Calculated properties

Formula	Symmetry	Case	Theory	Remark	Result
h-BN	-	-4.5% biaxial strain in the (0001) plane	r2SCAN+rVV10	-	energy relative to the unstrained cell 143.5 meV/atom; mean in-plane stress, positive in tension -64.11 GPa
MgZn5O6	C222	-1.6% biaxial strain in the (010) plane	PET-OMAD-S (machine-learned potential)	-	energy relative to the unstrained cell 2.036 meV/atom; mean in-plane stress, positive in tension -1.726 GPa
Fe$_{14}$CoCd	Cmmm	+2.4% biaxial strain in the (001) plane, other dimensions held	PBEsol	doubtful	energy relative to the unstrained cell 15.00 meV/atom
Ga$_2$Al$_4$AsBi$_5$	P3m1	-2% biaxial strain in the (11-20) plane	MACE-MPA-0 (machine-learned potential)	-	energy relative to the unstrained cell 6.070 meV/atom; mean in-plane stress, positive in tension -1.568 GPa